Calculated properties

CdZnTe$_{2}$(001) with a Sb overlayer | r2SCAN with HSE06 band edges (remark: this method failed a lab check: a barrier's change between two contacts on one III–V crystal; this method failed a lab check: a barrier's change between two nitrides or other such compounds on Si or Ge) | Φ$_{Bn}$ 1.17 eV | Φ$_{Bp}$ 0.31 eV
CdZnTe$_{2}$(110) with a MoSi$_{2}$ overlayer | r2SCAN with HSE06 band edges (remark: this method failed a lab check: a barrier's change between two contacts on one III–V crystal; this method failed a lab check: a barrier's change between two nitrides or other such compounds on Si or Ge) | Φ$_{Bn}$ 0.81 eV | Φ$_{Bp}$ 0.67 eV
β-Ga$_{2}$O$_{3}$(100) with a Ta$_{2}$B overlayer | r2SCAN with HSE06 band edges (remark: this method failed its lab check) | Φ$_{Bn}$ 0.36 eV | Φ$_{Bp}$ 3.83 eV
Sr5Ge3 on Si(001) | r2SCAN with HSE06 band edges | Φ$_{Bn}$ 0.16 eV | Φ$_{Bp}$ 0.96 eV
GaSb(100) with a Mo$_{2}$N overlayer | r2SCAN with HSE06 band edges (remark: this method failed its lab check) | Φ$_{Bn}$ 0.22 eV | Φ$_{Bp}$ 0.31 eV
Si(100) with a LuSi overlayer, with Ga segregated at the interface | r2SCAN with HSE06 band edges (remark: this method failed its lab check) | Φ$_{Bn}$ 0.37 eV | Φ$_{Bp}$ 0.74 eV
Sr(111) on SrHfO$_{3}$(001) (orthorhombic perovskite type) | r2SCAN+rVV10 with HSE06 band edges | Φ$_{Bn}$ 0.85 eV
WIr3 on ZnO(10-10) | r2SCAN with HSE06 band edges (remark: this method failed its lab check) | Φ$_{Bn}$ -0.06 eV | Φ$_{Bp}$ 2.56 eV
ZnO(10$\bar{1}$0) with a NbPd$_{3}$ overlayer | r2SCAN with HSE06 band edges (remark: this method failed its lab check) | Φ$_{Bn}$ -0.13 eV | Φ$_{Bp}$ 2.63 eV
InAs(110) with a TaSi$_{2}$ overlayer | r2SCAN with HSE06 band edges (remark: this method failed a lab check: a barrier's change between two contacts on one III–V crystal; this method failed a lab check: a barrier's change between two nitrides or other such compounds on Si or Ge) | Φ$_{Bn}$ -0.27 eV | Φ$_{Bp}$ 0.52 eV
interface between Al$_{0.8}$Sc$_{0.2}$O$_{1.5}$ and 4H-SiC | r2SCAN with hybrid band edges (remark: a learned potential made the glass; this method failed a lab check: barrier for electrons) | conduction band offset (Al$_{0.8}$Sc$_{0.2}$O$_{1.5}$ relative to 4H-SiC) 1.216 eV
Ge(111) with a Ni$_{2}$B overlayer | r2SCAN with HSE06 band edges (remark: this method failed its lab check) | Φ$_{Bn}$ 0.61 eV | Φ$_{Bp}$ 0.05 eV